Simulation summary

We ran MACE-MPA-0 (machine-learned potential) on SnC3O8 (C2) and found that its cell volume per atom is 9.9 Å³/atom.
When AlCuI₃Br (Cm, #8) (under 0.5 GPa pressure) is calculated with PBE+D3(BJ), the a-axis length is 12.97 Å, the cell length b is 3.878 Å, the cell length c is 6.947 Å, the density ρ is 5.325 g/cc, the mean nearest-neighbor separation is 2.652 Å and the longest center-to-vertex distance in the Cu coordination polyhedron is 2.824 Å.